Compound; Case; Method; Remark; log10(s_r) at 300 °C, with s_r the reactive sticking coefficient without blocking by the layer
the reaction CH3OH* → CH2OH* + H* on Mo(110) precovered with 6.2 Br per nm²; 1.12 nm² cell; harmonic transition-state theory on RPBE//rev-vdW-DF2; any barrier to entering the layer is left out; -14.3